DFT results

Q: What does r²SCAN give for Ta4Nb2Mo (space group Cmmm, No. 65)?
A: The average distance between Mo and its 4 nearest neighbours is 2.583 Å.

Task: estimate the GGA-PBEsol result for LaMoO4 (space group C2/c, No. 15).
Answer: average distance between Mo and its 4 nearest neighbours 1.874 Å